Task: estimate the rev-vdW-DF2 result for PCl3 adsorbed on bare Mo(110) (coverage 0.89 per nm², reacted: split into P (on Mo) and 3 × Cl (on Mo), 3 P-Cl bonds opened).
Answer: shortest P(adsorbate)-Mo(surface) bond length 2.38 Å